| compound | symmetry | system | functional | remark | result |
|---|---|---|---|---|---|
| ZrMoN2 | P-6m2 | - | DFT-r2SCAN | - | volume 12.8 Å³ per atom |
| Sc5Lu3Se | P-62m | - | DFT-r2SCAN | - | formation energy -0.41 eV per atom |
| FeSrO2 | P4/mmm | under biaxial strain of +2.4% in the (001) plane | DFT-PBE | - | magnetic moment 0.79 μB per atom |
| InLiC12 | P6/mmm | - | MACE-MPA-0 (machine-learned potential) | doubtful: it relaxed to a cell whose proportions differ from the given one's by over 8%; without LO-TO splitting | highest zone-center phonon 1400 cm⁻¹ |
| ordered Si0.5Ge0.5 | Imm2 | under biaxial strain of +2% in the (001) plane | SevenNet-0 (machine-learned potential) | - | volume 22.6 Å³ per atom |
| Sc6SSe4Te4 | - | 2D slab | DFT-PBEsol | doubtful | electron affinity 5.08 eV |
| TaVO5 | P2/m | at 15 GPa | DFT-PBEsol | - | longest distance from O to its first shell of neighbours 2.021 Å; change in volume -10.15 % |
| ordered Si0.5Sn0.5 | P63mc | - | DFT-PBEsol | - | formation energy 0.15 eV per atom |